Formula	Space group	Case	Theory	Remark	Solution energy at the highest saddle point, relative to bulk Re [eV]
ZrB2	P6/mmm, No. 191	interstitial Re (Re_i) diffusion	optB86b-vdW on r²SCAN geometries	not checked against measurements; may not be converged with the cell's size	13.61